Pd3CuAg2 (space group P-3m1)
functional: r2SCAN meta-GGA
Pd 4d orbital occupancy per atom: 9.4
palladium 4d band centre (filled states only, Fermi level at zero): -2.33 eV
Cu 3d orbital occupancy per atom: 9.8
copper 3d band centre (filled states only, Fermi level at zero): -2.05 eV
Ag 4d orbital occupancy per atom: 9.9
silver 4d band centre (filled states only, Fermi level at zero): -4.49 eV

La2Cu4AlSn3 (space group P-4m2)
functional: r2SCAN meta-GGA
La 5d orbital occupancy per atom: 2.3
lanthanum 5d band centre (filled states only, Fermi level at zero): -2.20 eV
La 4f orbital occupancy per atom: 0.2
lanthanum 4f band centre (filled states only, Fermi level at zero): -1.66 eV
Cu 3d orbital occupancy per atom: 9.7
copper 3d band centre (filled states only, Fermi level at zero): -3.32 eV

monoclinic Ti3La2O9 (space group No. 12)
functional: r2SCAN meta-GGA
La 5d orbital occupancy per atom: 1.1
mean energy of the filled lanthanum 5d states measured from the valence band edge: -2.78 eV
La 4f orbital occupancy per atom: 0.2
mean energy of the filled lanthanum 4f states measured from the valence band edge: -1.64 eV
Ti 3d orbital occupancy per atom: 1.9
mean energy of the filled titanium 3d states measured from the valence band edge: -3.35 eV

orthorhombic Ga2CuY (space group No. 65)
functional: r2SCAN meta-GGA
Ga 4p orbital occupancy per atom: 2.5
gallium 4p band centre (filled states only, Fermi level at zero): -2.87 eV

LaRhBi2 (space group P4/nmm)
functional: r2SCAN+rVV10
La 5d orbital occupancy per atom: 2.2
La 4f orbital occupancy per atom: 0.2
lanthanum 4f band centre (filled states only, Fermi level at zero): -1.74 eV
Rh 4d orbital occupancy per atom: 8.4
rhodium 4d band centre (filled states only, Fermi level at zero): -2.53 eV
Bi 6s orbital occupancy per atom: 1.7

NdSmO2Cl2 (space group P4mm)
functional: r2SCAN meta-GGA
Nd 5d orbital occupancy per atom: 1.3
mean energy of the filled neodymium 5d states measured from the valence band edge: -2.04 eV
Sm 5d orbital occupancy per atom: 1.2
mean energy of the filled samarium 5d states measured from the valence band edge: -2.02 eV
O 2p orbital occupancy per atom: 4.8
mean energy of the filled oxygen 2p states measured from the valence band edge: -1.20 eV

monoclinic CrMg5S6 (space group No. 12)
functional: r2SCAN meta-GGA
Cr 3d orbital occupancy per atom: 4.7
mean energy of the filled chromium 3d states measured from the valence band edge: -2.26 eV
S 3p orbital occupancy per atom: 5.4
mean energy of the filled sulfur 3p states measured from the valence band edge: -4.13 eV

monoclinic YKGeSe4 (space group No. 4)
functional: r2SCAN+rVV10
Se 4p orbital occupancy per atom: 4.6
mean energy of the filled selenium 4p states measured from the valence band edge: -1.86 eV

Li2TiGeO5 (space group P4/nmm)
functional: r2SCAN meta-GGA
Ti 3d orbital occupancy per atom: 2.0
mean energy of the filled titanium 3d states measured from the valence band edge: -2.63 eV
Ge 4s orbital occupancy per atom: 0.5
mean energy of the filled germanium 4s states measured from the valence band edge: -6.80 eV
Ge 4p orbital occupancy per atom: 1.0
mean energy of the filled germanium 4p states measured from the valence band edge: -3.99 eV

Ca2AlSi2 (space group Immm)
functional: r2SCAN meta-GGA
Al 3p orbital occupancy per atom: 2.6
aluminum 3p band centre (filled states only, Fermi level at zero): -3.04 eV
Si 3p orbital occupancy per atom: 3.5
silicon 3p band centre (filled states only, Fermi level at zero): -2.65 eV

monoclinic KBN2H6 (space group No. 4)
functional: r2SCAN+rVV10
K 3p orbital occupancy per atom: 6.0
mean energy of the filled potassium 3p states measured from the valence band edge: -12.64 eV
B 2p orbital occupancy per atom: 2.4
mean energy of the filled boron 2p states measured from the valence band edge: -2.90 eV
N 2p orbital occupancy per atom: 3.8
mean energy of the filled nitrogen 2p states measured from the valence band edge: -4.35 eV

monoclinic C8H16N2O4 (space group No. 4)
functional: r2SCAN+rVV10
C 2p orbital occupancy per atom: 2.7
mean energy of the filled carbon 2p states measured from the valence band edge: -4.65 eV
H 1s orbital occupancy per atom: 0.6
mean energy of the filled hydrogen 1s states measured from the valence band edge: -5.30 eV
O 2p orbital occupancy per atom: 4.7
mean energy of the filled oxygen 2p states measured from the valence band edge: -2.84 eV

FeRhIr2 (space group I4/mmm)
functional: r2SCAN meta-GGA
Fe 3d orbital occupancy per atom: 6.5
iron 3d band centre (filled states only, Fermi level at zero): -3.43 eV
Rh 4d orbital occupancy per atom: 8.2
rhodium 4d band centre (filled states only, Fermi level at zero): -3.33 eV
Ir 5d orbital occupancy per atom: 7.9
iridium 5d band centre (filled states only, Fermi level at zero): -3.45 eV

monoclinic Bi2Cu (space group No. 12)
functional: r2SCAN+rVV10
Cu 3d orbital occupancy per atom: 9.7
copper 3d band centre (filled states only, Fermi level at zero): -3.51 eV
Bi 6s orbital occupancy per atom: 1.9
bismuth 6s band centre (filled states only, Fermi level at zero): -10.98 eV
Bi 6p orbital occupancy per atom: 3.2
bismuth 6p band centre (filled states only, Fermi level at zero): -3.12 eV

hexagonal Ga4Mg7 (space group No. 187)
functional: r2SCAN meta-GGA
Ga 4s orbital occupancy per atom: 1.6
gallium 4s band centre (filled states only, Fermi level at zero): -6.27 eV
Ga 4p orbital occupancy per atom: 3.4
gallium 4p band centre (filled states only, Fermi level at zero): -2.42 eV

hexagonal Pt3Ca5 (space group No. 193)
functional: r2SCAN meta-GGA
Pt 5d orbital occupancy per atom: 9.5
platinum 5d band centre (filled states only, Fermi level at zero): -2.90 eV

rhombohedral TaZr3C2N2 (space group No. 166)
functional: r2SCAN meta-GGA
N 2p orbital occupancy per atom: 4.2
nitrogen 2p band centre (filled states only, Fermi level at zero): -5.16 eV

monoclinic Sc2YRb3Se6 (space group No. 12)
functional: r2SCAN+rVV10
Rb 4p orbital occupancy per atom: 6.0
mean energy of the filled rubidium 4p states measured from the valence band edge: -10.81 eV
Y 4d orbital occupancy per atom: 1.8
Sc 3d orbital occupancy per atom: 1.6
Se 4p orbital occupancy per atom: 4.9
mean energy of the filled selenium 4p states measured from the valence band edge: -1.77 eV

monoclinic VKP4O12 (space group No. 12)
functional: r2SCAN+U
K 3p orbital occupancy per atom: 6.0
mean energy of the filled potassium 3p states measured from the valence band edge: -11.89 eV
V 3d orbital occupancy per atom: 3.0
mean energy of the filled vanadium 3d states measured from the valence band edge: -2.17 eV
P 3p orbital occupancy per atom: 1.0
mean energy of the filled phosphorus 3p states measured from the valence band edge: -6.93 eV

tetragonal CuNbGe (space group No. 129)
functional: r2SCAN meta-GGA
Ge 4p orbital occupancy per atom: 3.1
germanium 4p band centre (filled states only, Fermi level at zero): -4.16 eV

monoclinic TiCr2Te4 (space group No. 8)
functional: r2SCAN meta-GGA
Te 5p orbital occupancy per atom: 4.5
tellurium 5p band centre (filled states only, Fermi level at zero): -3.29 eV

orthorhombic CH6CaCl3N3 (space group No. 62)
functional: r2SCAN+rVV10
C 2p orbital occupancy per atom: 1.8
mean energy of the filled carbon 2p states measured from the valence band edge: -5.82 eV
N 2p orbital occupancy per atom: 4.2
mean energy of the filled nitrogen 2p states measured from the valence band edge: -4.60 eV
H 1s orbital occupancy per atom: 0.5
mean energy of the filled hydrogen 1s states measured from the valence band edge: -6.87 eV

orthorhombic Al4Ag4Y3 (space group No. 71)
functional: r2SCAN meta-GGA
Y 4d orbital occupancy per atom: 2.1
yttrium 4d band centre (filled states only, Fermi level at zero): -2.02 eV
Ag 4d orbital occupancy per atom: 9.7
silver 4d band centre (filled states only, Fermi level at zero): -5.34 eV
Al 3p orbital occupancy per atom: 2.5
aluminum 3p band centre (filled states only, Fermi level at zero): -2.33 eV

orthorhombic RhFeMg4La2 (space group No. 38)
functional: r2SCAN meta-GGA
Rh 4d orbital occupancy per atom: 8.7
rhodium 4d band centre (filled states only, Fermi level at zero): -2.31 eV

orthorhombic PuKRb2O5 (space group No. 71)
functional: r2SCAN+U
Pu 5f orbital occupancy per atom: 4.8
mean energy of the filled plutonium 5f states measured from the valence band edge: -1.80 eV
O 2p orbital occupancy per atom: 4.7
mean energy of the filled oxygen 2p states measured from the valence band edge: -1.92 eV

monoclinic Pt2Ni8Si (space group No. 12)
functional: r2SCAN meta-GGA
Ni 3d orbital occupancy per atom: 8.8
nickel 3d band centre (filled states only, Fermi level at zero): -2.13 eV
Pt 5d orbital occupancy per atom: 9.0
platinum 5d band centre (filled states only, Fermi level at zero): -3.94 eV
Si 3p orbital occupancy per atom: 3.1
silicon 3p band centre (filled states only, Fermi level at zero): -5.11 eV

RaZn2P2 (space group I4/mmm)
functional: r2SCAN meta-GGA
Zn 3d orbital occupancy per atom: 10
mean energy of the filled zinc 3d states measured from the valence band edge: -7.38 eV
P 3p orbital occupancy per atom: 4.8
mean energy of the filled phosphorus 3p states measured from the valence band edge: -2.67 eV

triclinic C9H5ClN2OS (space group No. 2)
functional: r2SCAN+rVV10
C 2p orbital occupancy per atom: 2.6
mean energy of the filled carbon 2p states measured from the valence band edge: -5.36 eV
H 1s orbital occupancy per atom: 0.6
mean energy of the filled hydrogen 1s states measured from the valence band edge: -6.13 eV
O 2p orbital occupancy per atom: 4.2
mean energy of the filled oxygen 2p states measured from the valence band edge: -6.10 eV

La2Pd3AlSi4 (space group P-4m2)
functional: r2SCAN meta-GGA
Al 3p orbital occupancy per atom: 2.1
aluminum 3p band centre (filled states only, Fermi level at zero): -4.27 eV
Si 3p orbital occupancy per atom: 2.8
silicon 3p band centre (filled states only, Fermi level at zero): -3.36 eV

CsHSeO3 (space group P-1)
functional: r2SCAN meta-GGA
O 2p orbital occupancy per atom: 4.9
mean energy of the filled oxygen 2p states measured from the valence band edge: -2.47 eV

tetragonal In6CuCa (space group No. 123)
functional: r2SCAN meta-GGA
Cu 3d orbital occupancy per atom: 9.7
copper 3d band centre (filled states only, Fermi level at zero): -3.58 eV
In 5s orbital occupancy per atom: 1.1
indium 5s band centre (filled states only, Fermi level at zero): -5.94 eV
In 5p orbital occupancy per atom: 2.2
indium 5p band centre (filled states only, Fermi level at zero): -3.35 eV

half-Heusler PbNiTi (space group No. 216)
functional: r2SCAN meta-GGA
Ti 3d orbital occupancy per atom: 2.9
mean energy of the filled titanium 3d states measured from the valence band edge: -1.59 eV
Ni 3d orbital occupancy per atom: 8.8
mean energy of the filled nickel 3d states measured from the valence band edge: -2.20 eV
Pb 6s orbital occupancy per atom: 1.5
mean energy of the filled lead 6s states measured from the valence band edge: -9.26 eV